First-principles data

We ran r2SCAN+SOC on a neutral missing mercury atom (site 1 of 3) in Hg3ZnSe2Te2 (Pm) (pure-element reservoirs, 32-atom supercell) (remark: doubtful: it includes the strain energy of another functional's geometry) and found that its E_form is 1.23 eV.
When a neutral missing magnesium atom (site 2 of 2) in Mg3MnO4 (Cmmm) (pure-element reservoirs, 32-atom supercell) is calculated with DFT-r2SCAN (remark: doubtful), the E_form is 4.03 eV.